First-principles data

compound, space group, method, computed minimum vertical band gap [eV], measured
zinc gallium telluride, "P-42m, no. 111", TASK, 1.575, "ZnGa2Te4 (defect chalcopyrite, I-4): band gap = 1.35 eV (298 K, structure assignment uncertain)"